Simulation summary

Calculations on TiVNb16 in C2/m with mBEEF yield a density of states within about 0.4 eV of the Fermi level of 1.444 states/eV per atom.
Calculations on Hf2TaSnS8 in P3m1 with sX-LDA yield a density of states within about 0.4 eV of the Fermi level of 0.189 states/eV per atom.
Calculations on In2AlAs3 in Cmcm (on the lattice of In2AlSb3) with r2SCAN meta-GGA yield a density of states within about 0.4 eV of the Fermi level of 0.474 states/eV per atom.
Calculations on Sc5SiSe4S in C2/m (-3% biaxial strain in the (001) plane) with DFT (PBEsol) yield a density of states within about 0.4 eV of the Fermi level of 0.223 states/eV per atom, an energy relative to the unstrained cell of 22.04 meV/atom and a mean in-plane stress, positive in tension of -5.892 GPa.